First-principles data

YGa2 (11-20)/MgO (100) interface, fit 2 | r2SCAN+rVV10 | shortest interfacial contact distance 2.30 Å | interface dipole 1.43 eV
Nb2GaC (0001)/AlGaN2 (100) [wurtzite (11-20)] interface | r2SCAN+rVV10 | shortest interfacial contact distance 2.17 Å | interface dipole 0.645 eV
LiPd (10-11)/AlGaN2 (100) [wurtzite (11-20)] interface, fit 3 | r2SCAN+rVV10 | shortest interfacial contact distance 1.88 Å | interface dipole -1.01 eV
Ni3Se2 (10-11)/BaSnO3 (100) interface | r2SCAN+rVV10 | shortest interfacial contact distance 2.05 Å | interface dipole 0.160 eV